DFT results

tetragonal LaAgIn3 (space group No. 107) / DFT-PBEsol / density of states within about 0.4 eV of the Fermi energy 0.336 states/eV per atom / G_VRH 27.25 GPa / E_Hill 72.11 GPa / elastic constant C11 88.27 GPa / elastic constant C12 53.03 GPa / elastic constant C13 56.97 GPa
fluorite-type nickel disilicide / HISS / density of states within about 0.4 eV of the Fermi energy 0.218 states/eV per atom / G_VRH 59.23 GPa / E_Hill 159.8 GPa / elastic constant C11 213.5 GPa / elastic constant C12 157.2 GPa / elastic constant C44 96.90 GPa